{"formula": "freestanding Hf₀.₅Zr₀.₅O₂ membrane with (011) faces and 12 cation layers, derived from the polar oIII polymorph (Pca2_1)", "case": "spontaneous polarization along c, Hf/Zr/Hf/Zr plane sequence, bare slab", "xc": "r2SCAN+rVV10", "remark": "not checked against measurements; it may have no barrier to the lower form; only metastable", "mean M–(μ_2-O) bond distance on the face with negative bound charge [Å]": 2.00, "avg. O Bader charge (bound to 2 cations, negative polar face) [e]": -1.25, "mean M–(μ_3-O) bond distance on the face with negative bound charge [Å]": 2.12, "avg. O Bader charge (bound to 3 cations, negative polar face) [e]": -1.31}